Calculated properties

1. LiSnCl3 [R3c]: r2SCAN+rVV10 K0 16 GPa
2. Ti10FeSb5 [I422]: DFT-r2SCAN K0 125 GPa
3. BiAl(BO3)2 [C2]: DFT-r2SCAN K0 29 GPa
4. ordered Hf0.25Ti0.75 [P6_3/mmc]: DFT-r2SCAN K0 114 GPa
5. FeRh6B3 [Cmc2_1]: DFT-r2SCAN K0 234 GPa
6. Ti3InO [Pm-3m]: DFT-r2SCAN K0 138 GPa
7. SrTe3O8 [P4_2/m]: DFT-r2SCAN K0 97 GPa
8. YPt5Al2 [I4/mmm]: DFT-r2SCAN K0 190 GPa
9. ordered In1.5Ga0.5O3 [Ia-3]: DFT-r2SCAN K0 177 GPa
10. MgIn2Te2Se2 [C2]: DFT-r2SCAN K0 27 GPa
11. Fe5Si [P-3m1]: DFT-r2SCAN K0 175 GPa
12. BaLaF5 [P2_1/m]: r2SCAN+rVV10 K0 79 GPa
13. BaCu2V2O8 [I-42d]: r2SCAN+U K0 67 GPa
14. C12TeF10 [P2_1]: r2SCAN+rVV10 K0 13 GPa
15. Th2C2As [C2/c]: DFT-r2SCAN K0 109 GPa
16. ScAlCO [P6_3mc]: DFT-r2SCAN K0 185 GPa